LaAg$_3$In$_2$ [P6$_3$/mmc], (10$\bar{1}$0) slab, 4.1 Å film
functional: PBEsol
density of electronic states g(E) within roughly 0.2 eV on either side of the Fermi level: 0.905 states/eV per atom